Computed values

Compound  Symmetry  Functional  Result
TiTaNbW  Cmm2  DFT-r2SCAN  magnitude of the Ti spin magnetic moment with spin-orbit coupling 0.42 Bohr magnetons
PuS₂O₉  P1̄  r2SCAN+U  magnitude of the Pu spin magnetic moment with spin-orbit coupling 1.48 Bohr magnetons
Na₃Y₃PuSe₈  R3̄m  r2SCAN+rVV10  magnitude of the Pu spin magnetic moment with spin-orbit coupling 3.97 Bohr magnetons
Cs2OsCl6  I4/mmm  r2SCAN+rVV10  magnitude of the Os spin magnetic moment with spin-orbit coupling 1.12 Bohr magnetons
BaMn₂Am₂O₇  I4/mmm  r2SCAN+U  magnitude of the Mn spin magnetic moment with spin-orbit coupling 3.43 Bohr magnetons; magnitude of the Am spin magnetic moment with spin-orbit coupling 5.22 Bohr magnetons
Rb₂Li₂US₄  C2/m  r2SCAN+rVV10  magnitude of the U spin magnetic moment with spin-orbit coupling 1.76 Bohr magnetons
Li₃Pa₃VSe₈  R3̄m  DFT-r2SCAN  magnitude of the Pa spin magnetic moment with spin-orbit coupling 1.05 Bohr magnetons; magnitude of the V spin magnetic moment with spin-orbit coupling 2.42 Bohr magnetons; total spin magnetization with SOC 6.81 μB per formula unit
FrPaZrTe₅  Pmma  r2SCAN+rVV10  magnitude of the Pa spin magnetic moment with spin-orbit coupling 0.36 Bohr magnetons
TiMnRuIr  F4̄3m  DFT-r2SCAN  magnitude of the Mn spin magnetic moment with spin-orbit coupling 3.77 Bohr magnetons; magnitude of the Ru spin magnetic moment with spin-orbit coupling 0.25 Bohr magnetons; magnitude of the Ir spin magnetic moment with spin-orbit coupling 0.17 Bohr magnetons
MnCoPtZn  F4̄3m  DFT-r2SCAN  magnitude of the Mn spin magnetic moment with spin-orbit coupling 3.79 Bohr magnetons; magnitude of the Co spin magnetic moment with spin-orbit coupling 1.69 Bohr magnetons
RbWCl6  C2/c  r2SCAN+U+rVV10  magnitude of the W spin magnetic moment with spin-orbit coupling 0.62 Bohr magnetons
RaEu₂PdO₅  P4/mbm  DFT-r2SCAN  magnitude of the Eu spin magnetic moment with spin-orbit coupling 5.99 Bohr magnetons; total spin magnetization with SOC 11.95 μB per formula unit
AgNi₂I₆  P3̄1m  r2SCAN+U+rVV10  magnitude of the Ni spin magnetic moment with spin-orbit coupling 1.51 Bohr magnetons
Tl3Ce3PaS8  R-3m  r2SCAN+rVV10  magnitude of the Ce spin magnetic moment with spin-orbit coupling 0.99 Bohr magnetons; magnitude of the Pa spin magnetic moment with spin-orbit coupling 0.77 Bohr magnetons
PbMnOsO6  P-31c  r2SCAN+U  magnitude of the Mn spin magnetic moment with spin-orbit coupling 2.59 Bohr magnetons; magnitude of the Os spin magnetic moment with spin-orbit coupling 0.77 Bohr magnetons
BaRu₂Xe₅F₂₂  Fmmm  DFT-r2SCAN  magnitude of the Ru spin magnetic moment with spin-orbit coupling 1.61 Bohr magnetons; total spin magnetization with SOC 5.98 μB per formula unit
Cr₂FeIr₈  C2/m  DFT-r2SCAN  magnitude of the Cr spin magnetic moment with spin-orbit coupling 2.40 Bohr magnetons; magnitude of the Fe spin magnetic moment with spin-orbit coupling 3.14 Bohr magnetons
PaHBr₂  R3m  r2SCAN+rVV10  magnitude of the Pa spin magnetic moment with spin-orbit coupling 1.08 Bohr magnetons; total spin magnetization with SOC 1.94 μB per formula unit
Cs₂CuPuBr₆  C2/m  r2SCAN+U  magnitude of the Pu spin magnetic moment with spin-orbit coupling 4.64 Bohr magnetons; total spin magnetization with SOC 4.86 μB per formula unit
CoHf6N4  Cmcm  DFT-r2SCAN  magnitude of the Co spin magnetic moment with spin-orbit coupling 0.82 Bohr magnetons
VCo₂Pt  P4/mmm  DFT-r2SCAN  magnitude of the V spin magnetic moment with spin-orbit coupling 1.55 Bohr magnetons; magnitude of the Co spin magnetic moment with spin-orbit coupling 1.43 Bohr magnetons; total spin magnetization with SOC 0.90 μB per formula unit
TlCu₄F₇  Immm  DFT-r2SCAN  magnitude of the Cu spin magnetic moment with spin-orbit coupling 0.42 Bohr magnetons; total spin magnetization with SOC 1.99 μB per formula unit
Tl2InUS4  P2/m  r2SCAN+rVV10  magnitude of the U spin magnetic moment with spin-orbit coupling 2.16 Bohr magnetons; total spin magnetization with SOC 2.58 μB per formula unit
SrReF6  R-3  DFT-r2SCAN  magnitude of the Re spin magnetic moment with spin-orbit coupling 1.46 Bohr magnetons
NiCr₂Te₂  Ibam  r2SCAN+rVV10  magnitude of the Cr spin magnetic moment with spin-orbit coupling 3.32 Bohr magnetons
Bi6NpO12  R-3  DFT-r2SCAN  magnitude of the Np spin magnetic moment with spin-orbit coupling 0.96 Bohr magnetons; total spin magnetization with SOC 0.95 μB per formula unit
Np₂BrCl₈  C2/m  r2SCAN+rVV10  magnitude of the Np spin magnetic moment with spin-orbit coupling 2.37 Bohr magnetons; total spin magnetization with SOC 4.76 μB per formula unit
Nb₈V₂W  C2/m  DFT-r2SCAN  magnitude of the Nb spin magnetic moment with spin-orbit coupling 0.09 Bohr magnetons; magnitude of the V spin magnetic moment with spin-orbit coupling 1.45 Bohr magnetons
Cs₂MnW₃O₁₂  R3̄m  r2SCAN+U  magnitude of the Mn spin magnetic moment with spin-orbit coupling 2.53 Bohr magnetons; total spin magnetization with SOC 3.00 μB per formula unit
GdAu₂  I4/mmm  DFT-r2SCAN  magnitude of the Gd spin magnetic moment with spin-orbit coupling 7.06 Bohr magnetons
CoIr₂Ga₃  P4/mmm  DFT-r2SCAN  magnitude of the Co spin magnetic moment with spin-orbit coupling 1.06 Bohr magnetons
Ra₃Pa₂O₇  I4/mmm  DFT-r2SCAN  magnitude of the Pa spin magnetic moment with spin-orbit coupling 0.67 Bohr magnetons